Computed values

trigonal Ga₄AlBN₆ (space group P3m1, no. 156) by DFT (r2SCAN) => mass per unit volume 5.347 g/cc, nearest-neighbor distance averaged over all atoms 1.832 Å, lattice parameter a 3.085 Å, c-axis lattice parameter 15.10 Å, d_avg (N site to first-shell neighbours) 1.886 Å
cubic Y₂BiS (space group Fd3̄m, no. 227) by DFT (r2SCAN) => mass per unit volume 6.677 g/cc, nearest-neighbor distance averaged over all atoms 2.905 Å, lattice parameter a 11.86 Å, average distance from the S site to its 6 nearest neighbors 2.840 Å
tetragonal Sr₄CuO₅ (space group I4/m, no. 87) by DFT (r2SCAN) => mass per unit volume 5.236 g/cc, nearest-neighbor distance averaged over all atoms 2.318 Å, lattice parameter a 7.784 Å, c-axis lattice parameter 5.171 Å, average distance from the Sr site to its 6 nearest neighbors 2.547 Å
monoclinic Ca₂Ir₂Al₇Cd (space group P2/m, no. 10) by DFT (r2SCAN) => mass per unit volume 5.470 g/cc, nearest-neighbor distance averaged over all atoms 2.605 Å, lattice parameter a 7.056 Å, b-axis length 4.058 Å, c-axis lattice parameter 8.134 Å, conventional unit-cell parameter β 93.33 deg
rhombohedral RhFeNi₂O₆ (space group R3, no. 146), R3-type order, 50% pairs of dissimilar atoms by DFT (r2SCAN) => mass per unit volume 6.344 g/cc, nearest-neighbor distance averaged over all atoms 1.939 Å, lattice parameter a 4.983 Å, c-axis lattice parameter 27.17 Å
trigonal InSnO₃ (space group P3̄1m, no. 162) by DFT (r2SCAN) => mass per unit volume 5.433 g/cc, nearest-neighbor distance averaged over all atoms 2.021 Å, lattice parameter a 5.490 Å, c-axis lattice parameter 6.592 Å, average distance from the Sn site to its 3 nearest neighbors 1.985 Å
rhombohedral InCoS₂ (space group R3̄m, no. 166) by DFT (PBEsol) => mass per unit volume 5.428 g/cc, nearest-neighbor distance averaged over all atoms 2.336 Å, lattice parameter a 3.320 Å, c-axis lattice parameter 22.87 Å, average distance from the In site to its 2 nearest neighbors 2.706 Å
Na2TiF6 (space group P-31m) by DFT (PBEsol) => mass per unit volume 2.956 g/cc, nearest-neighbor distance averaged over all atoms 1.975 Å, lattice parameter a 5.401 Å, c-axis lattice parameter 4.622 Å, average distance from the Na site to its 6 nearest neighbors 2.301 Å [expt.: Na2TiF6 (hexagonal, P-3m1): density = 2.78 g/cm³]
cubic Cs₂RbRhO₆ (space group Fm3̄m, no. 225), biaxially strained by +2% in the (001) plane by DFT (r2SCAN) => mass per unit volume 4.614 g/cc, nearest-neighbor distance averaged over all atoms 2.227 Å, shortest bond length from Rb to its first coordination sphere 2.697 Å, maximum first-shell bond length around rubidium 2.806 Å, strain perpendicular to the (001) plane -0.647 %
rhombohedral CdSn₃Se₄ (space group R3̄m, no. 166), R3m-type order, 25% pairs of dissimilar atoms by DFT (r2SCAN) => mass per unit volume 6.206 g/cc, nearest-neighbor distance averaged over all atoms 2.955 Å, lattice parameter a 4.216 Å, c-axis lattice parameter 81.83 Å
trigonal Zr₂SnSSe₅ (space group P3m1, no. 156) by r2SCAN+D3(BJ) => mass per unit volume 5.307 g/cc, nearest-neighbor distance averaged over all atoms 2.667 Å, lattice parameter a 3.778 Å, average distance from the Zr site to its 6 nearest neighbors 2.663 Å
monoclinic Ag₂SnSbSe₄ (space group P2/m, no. 10) by DFT (r2SCAN) => mass per unit volume 6.846 g/cc, nearest-neighbor distance averaged over all atoms 2.847 Å, lattice parameter a 6.955 Å, b-axis length 4.059 Å, c-axis lattice parameter 7.047 Å, conventional unit-cell parameter β 109.7 deg
monoclinic NbNO₂F₆ (space group C2/m, no. 12) by r2SCAN+D3(BJ) => mass per unit volume 3.182 g/cc, conventional unit-cell parameter β 91.48 deg, shortest bond length from F to its first coordination sphere 1.896 Å
tetragonal Pb₄CdS₃Se₂ (space group I4/mmm, no. 139) by DFT (r2SCAN) => mass per unit volume 7.359 g/cc, nearest-neighbor distance averaged over all atoms 2.772 Å, lattice parameter a 4.268 Å, c-axis lattice parameter 29.61 Å, average distance from the Cd site to its 6 nearest neighbors 2.910 Å
trigonal TiSn₃Se₈ (space group P3̄m1, no. 164) by rev-vdW-DF2 => mass per unit volume 5.690 g/cc, nearest-neighbor distance averaged over all atoms 2.698 Å, lattice parameter a 3.791 Å, c-axis lattice parameter 24.29 Å, average distance from the Ti site to its 6 nearest neighbors 2.616 Å
tetragonal Pb₂SnSiAs₄ (space group I4̄, no. 82) by DFT (r2SCAN) => mass per unit volume 6.447 g/cc, nearest-neighbor distance averaged over all atoms 2.549 Å, lattice parameter a 7.034 Å, c-axis lattice parameter 8.965 Å, average distance from the As site to its 2 nearest neighbors 2.484 Å
monoclinic Cs₂SrSnGeTe₄ (space group Cm, no. 8) by DFT (r2SCAN) => mass per unit volume 4.847 g/cc, nearest-neighbor distance averaged over all atoms 3.106 Å, lattice parameter a 18.98 Å, b-axis length 4.434 Å, c-axis lattice parameter 9.673 Å, conventional unit-cell parameter β 117.4 deg
cubic InBr (indium(I) bromide) (space group Fm3̄m, no. 225) by hybrid DFT (HSE06) => mass per unit volume 4.303 g/cc, nearest-neighbor distance averaged over all atoms 3.349 Å, lattice parameter a 6.698 Å, average distance from the Br site to its 6 nearest neighbors 3.349 Å [expt.: InBr (orthorhombic, Cmcm): density = 4.96 g/cm³ (298 K)]
orthorhombic Zr₃Bi₂Ga (space group Cmcm, no. 63) by DFT (r2SCAN) => mass per unit volume 8.805 g/cc, nearest-neighbor distance averaged over all atoms 2.841 Å, lattice parameter a 3.804 Å, b-axis length 10.64 Å, c-axis lattice parameter 14.20 Å, average distance from the Ga site to its 7 nearest neighbors 2.866 Å
tetragonal CeAg₂In (space group P4₂/mmc, no. 131) by DFT (PBEsol) => mass per unit volume 8.887 g/cc, nearest-neighbor distance averaged over all atoms 2.976 Å, lattice parameter a 7.079 Å, c-axis lattice parameter 7.020 Å
cubic Cu₃Si (tricopper silicide) (space group Fm3̄m, no. 225) by DFT (r2SCAN) => mass per unit volume 7.773 g/cc, nearest-neighbor distance averaged over all atoms 2.476 Å, lattice parameter a 5.718 Å, average distance from the Cu site to its 8 nearest neighbors 2.476 Å
ReCl6 (space group P-31m) by r2SCAN+rVV10 => mass per unit volume 4.010 g/cc, nearest-neighbor distance averaged over all atoms 2.284 Å, lattice parameter a 5.923 Å, c-axis lattice parameter 5.437 Å, average distance from the Re site to its 6 nearest neighbors 2.284 Å
trigonal Ni₂Pd₄Co₃In₃ (space group P3m1, no. 156) by DFT (r2SCAN) => mass per unit volume 9.972 g/cc, nearest-neighbor distance averaged over all atoms 2.589 Å, lattice parameter a 4.370 Å, c-axis lattice parameter 10.72 Å, d_avg (Co site to first-shell neighbours) 2.797 Å
monoclinic Mn₂Ag₂AsS₆ (space group C2/c, no. 15) by DFT (PBEsol) => mass per unit volume 4.941 g/cc, nearest-neighbor distance averaged over all atoms 2.332 Å, lattice parameter a 13.63 Å, b-axis length 10.18 Å, c-axis lattice parameter 5.814 Å, conventional unit-cell parameter β 98.91 deg
orthorhombic Cs₂Na₂NiPdSe₄ (space group Pmm2, no. 25) by DFT (r2SCAN) => mass per unit volume 4.581 g/cc, nearest-neighbor distance averaged over all atoms 2.768 Å, lattice parameter a 3.697 Å, b-axis length 7.877 Å, c-axis lattice parameter 9.867 Å, d_avg (Na site to first-shell neighbours) 3.408 Å
Bi2Se3 (space group R-3m) by DFT (r2SCAN) => mass per unit volume 7.871 g/cc, nearest-neighbor distance averaged over all atoms 2.905 Å, lattice parameter a 4.143 Å, c-axis lattice parameter 27.88 Å, average distance from the Se site to its 6 nearest neighbors 2.934 Å [expt.: density = 7.51 g/cm³ (298 K), a = 4.14, c = 28.6 Å (Sb2Te3 type)]
CsCl-type RhIn (space group Pm-3m), +1% biaxial strain in the (110) plane by DFT (r2SCAN) => mass per unit volume 10.85 g/cc, nearest-neighbor distance averaged over all atoms 2.768 Å, shortest bond length from Rh to its first coordination sphere 2.768 Å, maximum first-shell bond length around rhodium 2.807 Å, strain perpendicular to the (110) plane -1.135 %
orthorhombic Cs₂PtAs₂ (space group Cmcm, no. 63) by DFT (r2SCAN) => mass per unit volume 5.872 g/cc, nearest-neighbor distance averaged over all atoms 2.893 Å, lattice parameter a 7.048 Å, b-axis length 15.01 Å, c-axis lattice parameter 6.530 Å, average distance from the As site to its 3 nearest neighbors 2.480 Å
tetragonal Ca₂SnMg₂Se₅ (space group I4mm, no. 107) by DFT (r2SCAN) => mass per unit volume 4.355 g/cc, nearest-neighbor distance averaged over all atoms 2.789 Å, lattice parameter a 4.116 Å, c-axis lattice parameter 28.91 Å, average distance from the Ca site to its 6 nearest neighbors 2.921 Å
rhombohedral SrMg₂Bi₂O₈ (space group R3̄, no. 148) by hybrid DFT (HSE06) => mass per unit volume 6.178 g/cc, nearest-neighbor distance averaged over all atoms 2.075 Å, lattice parameter a 5.285 Å, c-axis lattice parameter 22.74 Å, average distance from the Bi site to its 4 nearest neighbors 1.985 Å
rhombohedral Zr₂InN (space group R3m, no. 160) by DFT (r2SCAN) => mass per unit volume 7.382 g/cc, nearest-neighbor distance averaged over all atoms 2.484 Å, lattice parameter a 3.285 Å, c-axis lattice parameter 22.47 Å, average distance from the Zr site to its 3 nearest neighbors 2.275 Å [expt.: Zr2InN (P63/mmc): density = 7.53 g/cm³ (theoretical density from lattice parameters)]
orthorhombic ScGaO₃ (space group Pmn2₁, no. 31) by hybrid DFT (HSE06) => mass per unit volume 4.680 g/cc, nearest-neighbor distance averaged over all atoms 1.945 Å, lattice parameter a 2.893 Å, b-axis length 5.622 Å, c-axis lattice parameter 14.20 Å, d_avg (Ga site to first-shell neighbours) 2.277 Å